Computed values

According to HSE06, oxygen vacancy with incorporated fluorine near the interface between amorphous ZrO$_2$ and the amorphous Al$_2$O$_3$ beneath it (5.2 Å into the amorphous Al2O3 from interface 1) (remark: one site in one model; a metastable level; the glass itself may hold the carrier; a nearby site is lower; a lower state of another sort isn't counted; this method missed its lab check) has a (+2/+1) charge transition level above the VBM of amorphous ZrO$_2$ of 0.73 eV.